Computed values

compound; system; functional; remark; Zn 2p3/2 BE (vs. E_vac of the adsorbate-free surface, one-point calibration to experiment) [eV]
bare wurtzite ZnO(10-10); "surface Zn atom (bonded to 3 O, and to O of the adsorbate; level with the adsorbate-free surface's top heavy atom; one of 2 alike) beside reacted hexafluoroacetylacetone (enol) (split into C5HF6O2 (on Zn) and H (on O)), coverage 0.75 per nm²"; PBEsol ΔSCF on r2SCAN+rVV10 geometries; "its lab check passed, but had no case like this; its calibration, in a metal, may not carry over; other products may be lower"; 1026.24